DFT results

crystal  case  method  remark  change in defect formation energy at -2% biaxial strain in the (001) plane for charge state -1, with the Fermi level at the VBM [meV]
beta-Si3N4  nearest-neighbor C_Si–Ti_Si pair, in its lowest form at each charge  hybrid DFT (HSE06)  the supercell may bias an open shell's anisotropy; it may have changed its form; not checked against measurements  -218